Calculated properties

We ran r²SCAN on scandium phosphate (Cmcm) and found that its formation energy is -3.10 eV per atom.
We ran r²SCAN on AuInTi2 (I4/mmm) and found that its formation energy is -0.40 eV per atom.
When Al3CoCuNi (P2/m) is calculated with GGA-PBE, the formation energy is -0.36 eV per atom.
We ran r²SCAN on ruthenium trioxide (R-3c) and found that its formation energy is -0.77 eV per atom.